DFT results

* gaseous Co(NH2)(cod)⁻, doublet, anion of: amido(1,5-cyclooctadiene)cobalt: ωB97X-D3(BJ) Hirshfeld charge on the Co atom 0.06 e, Hirshfeld charge on the amido ligand -0.38 e, Hirshfeld charge on the 1,5-cyclooctadiene ligand -0.68 e, Hirshfeld spin population on the Co atom 1.49, Hirshfeld spin population on the amido ligand 0.05, Hirshfeld spin population on the 1,5-cyclooctadiene ligand -0.55